First-principles data

solid Cd(C17H29)2 (C17H29 has SMILES CC(C)(C)c1cc(C(C)(C)C)[c-](C(C)(C)C)c1), molecular crystal, SG P21/c, 2 f.u./primitive cell by rev-vdW-DF2 → mean Cd-C bond length 2.224 Å, shortest intermolecular H-H contact 2.17 Å, shortest intermolecular C-H contact 2.86 Å, shortest intermolecular C-C contact 3.60 Å